| compound | symmetry | system | functional | net magnetic moment [μB per atom] |
|---|---|---|---|---|
| ZrWC2 | - | (11-20) film, about 9 Å thick (on the ordered crystal's own axes), with V for the outermost W | DFT (PBEsol) | 0.1 |
| bcc Fe(001) slab | Im3̄m | 7.0 Å thick layer | AM05 | 2.6 |